Simulation summary

Y₂ZnAl₆ in C2/m, no. 12
functional: optPBE-vdW
density of states N(E) averaged over approximately EF ± 0.2 eV: 0.308 states/eV per atom

V₃W₅ in Im-3m, no. 229
functional: LDA
density of states N(E) averaged over approximately EF ± 0.2 eV: 0.496 states/eV per atom

PbCdSe₂ in Pmc2₁, no. 26
functional: PET-OMat-S (machine-learned potential)
E_f: -0.51 eV per atom

Cd₃In₂O₆ in R3m, no. 160
functional: r2SCAN+D3(BJ)-ATM
calculated Eg: 0.46 eV

Ag₂PbBr₄ in C2/m, no. 12, -0.75% biaxial strain parallel to (010)
functional: HSE06
calculated direct gap Eg,dir: 3.628 eV

KNa₂TlBrCl₃ in Pm, no. 6
functional: r²SCAN
lowest zone-center optical phonon frequency (negative if imaginary): 46.83 1/cm

Na₂AlGaTe₄ in I-42m, no. 121
functional: PBEsol
C13: 10.81 GPa
C33: 76.24 GPa
C44: 12.16 GPa
polycrystalline Poisson's ratio ν (Hill average): 0.330

SrCu₂ in Fd-3m, no. 227
functional: revTPSS
volume: 18.9 Å³ per atom